r²SCAN+rVV10 gives acetic acid adsorbed on clean ruthenium (0001) surface (surface cell area 1.01 nm²) a shortest distance from the molecule's O to the surface's Ru of 2.15 Å, a maximum relative elongation of the molecule's O–H bonds on adsorption of 4 % and a net Bader charge of the adsorbed molecule of -0.04 e.